Simulation summary

| compound | space group | system | functional | remark | G0W0 ionization potential [eV] | one-shot GW electron affinity at the most stable facet [eV] |
|---|---|---|---|---|---|---|
| triclinic ordered Tl4Al2SiTe1.5Se5.5 | P1 | (-112) face | band alignment in G0W0 (on r²SCAN's bands) | - | 6.35 | 4.58 |
| tetragonal perovskite sodium tantalate | - | (100) face | band alignment in G0W0 (on r²SCAN's bands) | about 0.3 eV less on a face of like energy; a learned potential puts a cut that couldn't be used 0.14 J/m² lower | 8.00 | 3.78 |